First-principles data

monoclinic indium gallium selenide InGa3Se4 (Cm), +1.6% biaxial strain in the (100) plane by GLLB-SC -> mean electron effective mass 0.12 m_e
WSeTe, sheet by DFT (r2SCAN) (remark: doubtful) -> ionization energy 4.7 eV